## Sc2MgSi2 (P4/mbm), on the lattice of Sc2AlSi2
r2SCAN results
remark: doubtful
N(E) within ~0.2 eV of EF: 0.353 states/eV per atom

## Mg-Ag-Zn compound MgAgZn₂ (I4/mmm)
HSE06 results
remark: without LO-TO splitting
highest optical phonon frequency at Γ: 241 1/cm